Computed values

Calculations on NbMnP (space group Pnma) with PBEsol+DMFT at 600 K with a fixed double counting yield a minimum of the magnetic-ion character at the VBM and at the CBM (DMFT, 0 if gapless or if the gap is set by a wide band) of 0.00 %. With r2SCAN+DMFT at 600 K, we obtain for CaO5V3 (space group P21/m) a minimum of the magnetic-ion character at the VBM and at the CBM (DMFT, 0 if gapless or if the gap is set by a wide band) of 79 %.